First-principles data

formula; case; functional; me* [m₀]
CdI2-type hafnium diselenide; uniaxial strain ∥ [1-100]: +3%; r2SCAN+rVV10; 0.48